DFT results

Q: What does r2SCAN+D3(BJ) give for an isolated sheet of BiSbSe2Te in R3m (2 layers)?
A: The mean nearest-neighbor separation is 2.931 angstrom, the thickness d from the bottommost to the topmost atom is 16.99 angstrom and the average layer spacing d_avg is 9.972 angstrom.

Task: estimate the PBE result for CaPd2As2(1 0 0) in I4/mmm (6.5 Å film).
Answer: mean nearest-neighbor separation 2.606 angstrom, film thickness measured between the outermost atomic centers 4.787 angstrom and smallest interatomic separation 2.464 angstrom

Task: estimate the PBE result for a (11-20)-oriented film of Ge3C (about 7 Å thick, with Sn for the outermost Ge).
Answer: mean nearest-neighbor separation 2.124 angstrom, thickness d from the bottommost to the topmost atom 7.491 angstrom and distance from a substituted site to the nearest host atom in the film 2.685 angstrom

Q: What does PBE give for the (111) surface of Co3Cu in Pm-3m (8.2 Å film)?
A: The mean nearest-neighbor separation is 2.434 angstrom, the film thickness measured between the outermost atomic centers is 6.323 angstrom and the smallest interatomic separation is 2.408 angstrom.

Q: What does PBEsol give for the (001) surface of pyrite-type SiP2 in Pa-3 (8.5 Å film)?
A: The mean nearest-neighbor separation is 2.216 angstrom, the film thickness measured between the outermost atomic centers is 7.275 angstrom and the smallest interatomic separation is 2.158 angstrom.

Task: estimate the r²SCAN result for the (100) surface of O'3-NaNiO2 in C2/m (5.0 Å film).
Answer: mean nearest-neighbor separation 1.923 angstrom, film thickness measured between the outermost atomic centers 4.851 angstrom and smallest interatomic separation 1.814 angstrom

Task: estimate the PBEsol result for a (010)-oriented film of Fe2Co (about 8 Å thick ({110} on the underlying cubic axes), with Mn for the outermost Fe).
Answer: mean nearest-neighbor separation 2.374 angstrom, thickness d from the bottommost to the topmost atom 6.054 angstrom and distance from a substituted site to the nearest host atom in the film 2.380 angstrom

Q: What does PBEsol give for the (11-20) surface of Sc2V in P-6m2 (9.4 Å film)?
A: The mean nearest-neighbor separation is 2.773 angstrom, the film thickness measured between the outermost atomic centers is 7.332 angstrom and the smallest interatomic separation is 2.692 angstrom.

Q: What does rev-vdW-DF2 give for an isolated sheet of PbBrI in P3m1 (4 layers)?
A: The mean nearest-neighbor separation is 3.125 angstrom, the thickness d from the bottommost to the topmost atom is 23.61 angstrom and the average layer spacing d_avg is 6.679 angstrom.

Q: What does PBEsol give for the (010) surface of CuSe2 in Pnnm (6.1 Å film)?
A: The mean nearest-neighbor separation is 2.423 angstrom, the film thickness measured between the outermost atomic centers is 4.495 angstrom and the smallest interatomic separation is 2.420 angstrom.

Task: estimate the PBEsol result for RuNiGe2(0 0 1) in P21 (4.7 Å film).
Answer: mean nearest-neighbor separation 2.416 angstrom, film thickness measured between the outermost atomic centers 3.069 angstrom and smallest interatomic separation 2.375 angstrom

Q: What does r2SCAN+rVV10 give for a sheet of MnSb2F12 in P-1 (1 layer)?
A: The mean nearest-neighbor separation is 1.909 angstrom, the thickness d from the bottommost to the topmost atom is 7.411 angstrom, the cell length a is 4.972 angstrom and the cell length b is 5.484 angstrom.